With r2SCAN meta-GGA, we obtain for VCo₅ (space group Cmmm, orthorhombic) a magnetic moment on the vanadium atom of -1.21 Bohr magnetons.

With r2SCAN meta-GGA, we obtain for CuInSnS4 (space group Imma) a K/G of 2.21, a compressional wave velocity of 5.09 km/s, a shear-wave speed cs of 2.71 km/s, an average acoustic velocity of 3.02 km/s, a Debye temperature TD of 327 K and a minimum lattice thermal conductivity of 0.77 W/m-K.

With r2SCAN meta-GGA, we obtain for CaMgB₆O₈(OH)₆·3H₂O (space group P2/c, monoclinic) a r2SCAN band gap without spin-orbit coupling of 6.11 eV.

With r2SCAN meta-GGA, we obtain for Sr2Ru3O10 (space group P-1) a mean Bader atomic volume of strontium of 16.5 Å3, a mean Bader atomic volume of ruthenium of 9.5 Å3 and a mean Bader atomic volume of oxygen of 12.3 Å3.